Simulation summary

We ran DFT-LDA on Al2Ni2Si (P-3m1, no. 164) and found that its density is 5.28 g/cm³ and its states at Fermi level is 0.24 per eV per atom.

When Ti4Ni3Rh (Im-3m) is calculated with r2SCAN meta-GGA, the density is 7.10 g/cm³, the energy above competing phases is 83 meV/atom, the cohesive energy is 5.20 eV/atom and the states at Fermi level is 1.25 per eV per atom.

As measured, VO2 (P21/c) has a cohesive energy of 5.96 eV per atom (heats of formation). As measured, VO2 (monoclinic, P21/c) has a density of 4.65 g/cm³ (X-ray density). When VO2 (P4/nmm) is calculated with r2SCAN meta-GGA, the density is 4.42 g/cm³ and the cohesive energy is 5.95 eV/atom.

We ran r2SCAN meta-GGA on BeHf2B3 (P63/mmc, no. 194) and found that its density is 10.50 g/cm³, its cohesive energy is 6.70 eV/atom and its states at Fermi level is 0.21 per eV per atom.

When Th3Co2Te4 (I-42d, no. 122) is calculated with DFT (PBE), the density is 10.06 g/cm³, the energy above competing phases is 38 meV/atom, the cohesive energy is 5.17 eV/atom and the states at Fermi level is 0.89 per eV per atom.

When LiCaWF8 (I-4) is calculated with r²SCAN+U, the density is 4.77 g/cm³ and the energy above competing phases is 13 meV/atom.

When OsBe2 (P63/mmc) is calculated with DFT (PBE), the density is 11.89 g/cm³, the energy above competing phases is 1 meV/atom, the cohesive energy is 5.55 eV/atom and the states at Fermi level is 0.62 per eV per atom.

When HfK2Cl6 (R-3, no. 148) is calculated with r2SCAN meta-GGA, the density is 3.05 g/cm³, the energy above competing phases is 6 meV/atom and the cohesive energy is 4.02 eV/atom.

When KCuTe (P4/nmm) is calculated with r2SCAN meta-GGA, the density is 4.69 g/cm³ and the cohesive energy is 2.96 eV/atom.

We ran r2SCAN meta-GGA on Al2Be3Ni (Cmcm, no. 63) and found that its density is 3.74 g/cm³, its energy above competing phases is -2 meV/atom, its cohesive energy is 4.17 eV/atom and its states at Fermi level is 0.17 per eV per atom.

We ran r²SCAN+D4 on C2O2N2S2 (C2/c, no. 15) and found that its density is 2.17 g/cm³ and its energy above competing phases is 365 meV/atom.

When CuGeTa4Te4 (Ibam) is calculated with DFT (PBE), the density is 8.65 g/cm³, the energy above competing phases is 70 meV/atom, the cohesive energy is 5.20 eV/atom and the states at Fermi level is 0.21 per eV per atom.

We ran r2SCAN meta-GGA on BaZrF6 (Cmme) and found that its density is 4.74 g/cm³, its energy above competing phases is 9 meV/atom and its cohesive energy is 5.79 eV/atom.

In experiments on AuCl3 (P21/c), the density is 4.67 g/cm³. We ran r²SCAN+rVV10 on AuCl3 (P21/c) and found that its density is 4.91 g/cm³, its energy above competing phases is -87 meV/atom and its cohesive energy is 2.39 eV/atom.

We ran r²SCAN+rVV10 on TlBaI3 (Cmcm) and found that its density is 5.24 g/cm³, its energy above competing phases is 63 meV/atom and its cohesive energy is 3.27 eV/atom.

We ran PBE+U on Mn4CdO5 (I-4, no. 82) and found that its density is 4.73 g/cm³.